crystal & system & method & remark & result \\
\hline
gaseous [ZnH(OH)]2 & - & PBE0-D3(BJ) & - & Zn-H distance (centre to ligand) 1.516 Å; Zn-O distance (centre to ligand) 1.937 Å; intrinsic atomic orbital charge on the central Zn 1.26 e; Bader charge on the central Zn 1.02 e; distance between the two central atoms 2.990 Å \\
gaseous ZnH(OiPr) & name: hydrido(isopropoxo)zinc & ωB97X-D3(BJ) & - & Zn-H distance (center to ligand) 1.517 Å; Zn-O distance 1.777 Å; H-Zn-O angle 175 degrees \\
gaseous ZnH(SiH3) & - & PBE0-D3(BJ) & - & Zn-H distance (centre to ligand) 1.539 Å; Zn-Si distance (centre to ligand) 2.358 Å; intrinsic atomic orbital charge on the central Zn 1.00 e; Bader charge on the central Zn 0.51 e \\
prereaction complex for the ligand exchange AlH(CH$_3$)$_2$(g) + Zn(C$_2$H$_5$)$_2$(g) → Al(C$_2$H$_5$)(CH$_3$)$_2$(g) + ZnH(C$_2$H$_5$)(g) & singlet spin state & ωB97X-D3(BJ) & - & Zn-H distance (bond that the reaction forms) 3.96 Å; Zn-H Mayer bond order (bond that the reaction forms) 0.00 \\
gaseous ZnH(NiPr2) & name: (diisopropylamido)hydridozinc & ωB97X-D3(BJ) & - & Zn-H distance (center to ligand) 1.528 Å; Zn-N distance 1.826 Å; H-Zn-N angle 180 degrees \\
gaseous ZnH(NH2)⁻ & doublet, anion of: amidohydridozinc & ωB97X-D3(BJ) & more diffuse functions might bind the anion more; the ion is at best metastable & Zn-H distance (center to ligand) 1.608 Å; Zn-N distance 1.909 Å; H-Zn-N angle 134 degrees \\
gaseous ZnH(NEtMe) & name: (ethylmethylamido)hydridozinc & ωB97X-D3(BJ) & - & Zn-H distance (center to ligand) 1.524 Å; Zn-N distance 1.819 Å; H-Zn-N angle 178 degrees \\
ZnCl$_2$ + Si$_2$H$_6$ → ZnHCl + SiH$_3$SiH$_2$Cl (gas-phase ligand exchange) & - & ωB97X-D3(BJ) & - & Zn-H distance (new bond in the first product) 1.52 Å; Zn-H Mayer bond order (new bond in the first product) 0.96; Hirshfeld charge on the Zn in the first product 0.45 e; Si-Cl distance (new bond in the second product) 2.06 Å; Si-Cl Mayer bond order (new bond in the second product) 1.11; Hirshfeld charge on the Si at the reaction site in the second product 0.25 e \\
gaseous ZnH(NH2) & - & PBE0-D3(BJ) & - & Zn-H distance (centre to ligand) 1.504 Å; Zn-N distance (centre to ligand) 1.805 Å; intrinsic atomic orbital charge on the central Zn 1.17 e; Bader charge on the central Zn 0.88 e \\